Q: What does PBEsol give for a two-dimensional (2D) nanosheet of germanium(II) sulfide (GeS) (remark: doubtful: it relaxed to a cell whose proportions differ from the given one's by over 8%)?
A: The E_vac − E_VBM is 4.56 eV.